r2SCAN run on monoclinic hafnium oxide (space group P21/c, monoclinic), complex of a Hf vacancy defect and an O vacancy defect, lowest-energy structure taken separately for each charge (remark: its two charges lie on unlike sites or axes; not checked against measurements) finished: (2-/3-) level relative to the valence band maximum = 4.30 eV, pressure coefficient of ε(-2/-3) − EV = 21 meV/GPa, ∂(E_CBM − ε(-2/-3))/∂P = -16 meV/GPa